SevenNet-l3i5 (machine-learned potential) gives a 2D form of indium(II) sulfide in P63/mmc (1L) (remark: doubtful: it includes the strain energy of another functional's geometry) a ΔH_f of -0.55 eV atom⁻¹.
PBEsol gives a (010) slab of Hf2TiC3 in Cmmm (13.5 Å thin film) a mean density of states in a window of roughly ±0.2 eV centred on E_F of 0.160 states/eV per atom.
PBEsol gives TiPd3Si3Ge in Pm a density ρ of 7.319 g/cm^3, an average nearest-neighbor distance of 2.488 Å, a unit-cell parameter a of 5.867 Å, a lattice parameter b of 3.078 Å, a unit-cell parameter c of 6.584 Å and a lattice angle β of the conventional cell of 90.69 deg.
MS2 predicts that a (110) slab of zinc-blende aluminium arsenide (4.0 Å thin film) has an electron affinity χ of 3.63 eV. As measured, AlAs (F-43m) has an electron affinity of 3.5 eV (300 K).